First-principles data

| Compound | Space group | Functional | Remark | Relative energy vs. the I4/mmm polymorph [meV per atom] |
|---|---|---|---|---|
| Ta$_{2}$O$_{5}$ | Cmmm, No. 65 | optB88-vdW | - | -191.7 |
| Nb$_{2}$O$_{5}$ | Pmmn, No. 59 | r²SCAN+rVV10 | doubtful: it includes the strain energy of another functional's geometry | -186.8 |
| Cu | Cmcm, No. 63 | GFN1-xTB (tight binding) | - | 27.93 |
| VO$_{2}$ | Imma, No. 74 | MS2 | doubtful: it includes the strain energy of another functional's geometry | 26.96 |